Computed values

Within r²SCAN+rVV10, a parallel-plate capacitor of wurtzite-type Al0.67Sc0.33N(0001) with both Pt(111) plates grounded (8 cation planes thick, ordered alloy with zigzag chains of the rarer cation, fcc Pt strained to fit the film, abrupt single-domain model, with 2/3 N added for each outermost cation at its top interface, polarized toward the top interface) (remark: not checked against measurements; includes any change in the interface's reconstruction) is found to have an energy change from the stoichiometric interface (relative to N2 at 0 K, uncorrected) of 0.53 eV per N added.